Simulation summary

When a Pb atom occupying a Na lattice site in Cu2Na (Fd-3m) (substitution level 1/8) is calculated with LDA, the N(E) within ~0.4 eV of EF is 0.321 states/eV per atom. We ran LDA on an ultrathin sheet of ZrSeS2 (Pm) (1-layer slab) (remark: doubtful) and found that its E_vac − E_VBM is 5.9 eV. When a neutral N-site vacancy in ordered Zr0.5Ti0.5N (R-3m) (28-atom simulation cell) is calculated with PBE, the average displacement of first-nearest-neighbor atoms away from the defect site is 0.087 angstrom and the maximum atomic displacement in the host lattice is 0.123 angstrom. We ran r2SCAN on an ultrathin sheet of orthorhombic arsenic (3-layer) and found that its workfunction is 4.3 eV. In experiments on As (R-3m), the work function is 3.75 eV (photoelectric).